Simulation summary

crystal & space group & system & theory & volume [Å³ per atom] \\
\hline
Ta5W2 & C2/m & -0.5% biaxial strain in the (001) plane & EAM (force field) & 17 \\
Mg2ZnHgTe4 & Aem2 & - & r2SCAN & 33 \\